r²SCAN run on BCo6Hf2 (space group Fm-3m) finished: K0 = 222 GPa